Q: What does r2SCAN meta-GGA give for Al1 Mg1 S4 Ti1 (Imma, No. 74)?
A: The shortest Mg–S bond length is 2.42 angstrom, the shortest Al–S bond length is 2.44 angstrom and the shortest Ti–S bond length is 2.49 angstrom.

Q: What does r2SCAN meta-GGA give for Al3 Ca1 Pt1 (Pnma, No. 62)?
A: The plasma frequency ω$_p$ is 3.62 eV, the rms electron group velocity at E$_F$ is 5.80 ×10⁵ m/s, the interconnect figure of merit ρλ is 22.9 ×10⁻¹⁶ Ω m², the smallest intraband plasma frequency is 2.75 eV, the Drude plasma energy (maximum over directions) is 4.72 eV and the electrical resistivity times electron mean free path (ρ·λ) for transport along the best axis is 14.2 ×10⁻¹⁶ Ω m².